formula & symmetry & case & method & hole mass (harmonic mean over directions) [m_e] & energy relative to the unstrained cell [meV/atom] & mean in-plane stress, positive in tension [GPa] \\
\hline
orthorhombic ZnPdO₂ & Pmna, no. 53 & under biaxial strain of -2% in the (010) plane & GGA-PBE & 1.238 & 5.616 & -3.504 \\